When orthorhombic C5H8ClNO3 [P2_12_12_1] is calculated with r2SCAN+rVV10, the formation energy per atom is -0.52 eV atom⁻¹.
We ran r²SCAN on tetragonal ordered HfIn0.5Al0.5 [P4/mmm] and found that its formation energy per atom is -0.34 eV atom⁻¹.
We ran r2SCAN+rVV10 on tetragonal BaPdSb [I4_1md] and found that its bare intraband plasma frequency ħω_p is 3.15 eV, its lowest of the three principal unscreened plasma energies is 2.65 eV, its lowest plasmon frequency is 11.66 eV, its plasmonic FOM (−Re ε/Im ε) at 633 nm is 0.08, its solar absorptivity of the opaque material is 57 % and its visible light transmission (VLT) through a 10 nm film is 49 %.
When monoclinic W18O49 [P2/m] is calculated with r2SCAN+U, the W 5d orbital occupancy per atom is 3.1, the occupied W 5d band centre relative to EF is -6.23 eV, the O 2p orbital occupancy per atom is 4.8 and the occupied O 2p band centre relative to EF is -5.32 eV.
When Fe2Zn3 [I4/mmm] is calculated with r²SCAN, the Fe 3d partial density of states at the Fermi level per eV per Fe atom is 0.63 and the Zn 3d partial density of states at the Fermi level per eV per Zn atom is 0.008.
We ran r²SCAN on Ce2O(AsO4)2 [Cmce] and found that its formation energy per atom is -2.42 eV atom⁻¹.
We ran r2SCAN+rVV10 on tetragonal Ba2Pd3InSb4 [P-4m2] and found that its real part ε1 of the complex permittivity for 633 nm light is 1.8 and its imaginary relative permittivity (2nk) at 633 nm is 11.
We ran r²SCAN on rhombohedral LaRuRh2Ga4 [R-3m] and found that its Rh 4d orbital occupancy per atom is 8.4, its occupied Rh 4d band centre relative to EF is -2.46 eV, its Ga 4s orbital occupancy per atom is 1.0, its occupied Ga 4s band centre relative to EF is -6.89 eV, its Ga 4p orbital occupancy per atom is 2.0 and its occupied Ga 4p band centre relative to EF is -3.38 eV.
When ErBe13 [Fm-3c] is calculated with r²SCAN, the average volume of erbium atoms by Bader partitioning is 15.1 Å^3 and the average volume of beryllium atoms by Bader partitioning is 8.9 Å^3.
When orthorhombic LaSeCl [Pnma] is calculated with r2SCAN+rVV10, the K/μ is 2.06, the longitudinal wave velocity is 4.57 km/s, the S-wave velocity VS is 2.48 km/s, the average sound velocity is 2.77 km/s, the Debye temperature is 282 K and the κ_min is 0.62 W/m-K.
When orthorhombic CuAu4Ga [Cmmm] is calculated with r²SCAN, the Fermi-level DOS including spin-orbit effects is 0.29 per eV per atom.
We ran r²SCAN on MAX-phase Nb2GeC and found that its L* (CIELAB colour) is 77, its a* coordinate in CIELAB color space is -1, its color parameter b* is -2 and its C* is 2.
When tetragonal ScPd4Au3 [I4/mmm] is calculated with r²SCAN, the ε″ (interband, 0.5 eV) is 50, the ε″ (interband, 0.75 eV) is 67, the ε″ (interband, 1 eV) is 47, the ε″ (interband, 1.25 eV) is 34, the ε″ (interband, 1.5 eV) is 34 and the ε″ (interband, 2 eV) is 24.
When monoclinic Sc4SiPTe2 [P2/m] is calculated with r²SCAN, the ρ × λ (worst axis) is 40.0 ×10⁻¹⁶ Ω m².
When tetragonal Cs2PaI5F [I4mm] is calculated with r2SCAN+rVV10, the formation energy per atom is -1.86 eV atom⁻¹.
When monoclinic Sr2CoMoO6 [P2_1/c] is calculated with HSE, the highest Co on-site moment magnitude within atom-centered spheres is 2.63 Bohr magnetons.